First-principles data

LDA predicts that Pd2CuSn [P4/mmm, tetragonal] has an E_form of -0.4 eV per atom.
rev-vdW-DF2 gives FeGaI6 [Cm, monoclinic] a magnetic moment of 0.6 μB/atom.
PBEsol gives FePdAs [P4/nmm] (on the lattice of FePdP) an electronic density of states near the Fermi level (within about 0.2 eV) of 0.999 states/eV per atom, a spin polarization ratio near the Fermi energy of -75.96 % and a max. atomic spin moment ms of 0.886 Bohr magnetons.
Measurements on CdS (P63mc) find a band gap of 2.42 eV (hexagonal). HSE06@PBE predicts that greenockite (CdS) has a calculated Eg^dir of 2.126 eV.
PET-OMat-S (machine-learned potential) gives Sc3VRu4 [R-3m, rhombohedral] an average volume per atom of 16 Å³ per atom.
HSEsol gives Zr5NbC5 [C2/m, monoclinic] an electronic density of states near the Fermi level (within about 0.4 eV) of 0.254 states/eV per atom.
PET-OMat-S (machine-learned potential) predicts that CeIr3 [R-3m, rhombohedral] (+1.6% uniaxial strain along [11-20], other dimensions held) has a strain energy of 4.261 meV per atom and an applied uniaxial stress (σ > 0 for tension) of 4.651 GPa.
mBEEF gives Fe3CoPt4 [C2/m, monoclinic] an electronic density of states near the Fermi level (within about 0.2 eV) of 0.452 states/eV per atom, a spin polarization ratio near the Fermi energy of -34.97 % and a max. atomic spin moment ms of 3.287 Bohr magnetons.